With DFT-PBEsol, we obtain for trigonal Ca₂BaTe₃ (space group P3̄m1) a frequency of the lowest Γ-point optical mode (negative values denote imaginary frequencies) of 62.78 cm⁻¹, a mean κ_lat (T = 300 K) of 3.685 W/mK, a κL (⊥ c, 300 K) of 3.595 W/mK, a κph ∥ c at room temperature of 3.865 W/mK, an isotopically pure lattice thermal conductivity κ_pure at room temperature, averaged over x, y and z of 3.773 W/mK and an average ε∞ of 6.799.
With HISS, we obtain for hexagonal ZnMg₃ (space group P6̄m2) a frequency of the lowest Γ-point optical mode (negative values denote imaginary frequencies) of 85.26 cm⁻¹.